First-principles data

1. ZnMg16Sr2 [R3m, rhombohedral]: r2SCAN meta-GGA theoretical energy gap 0.00 eV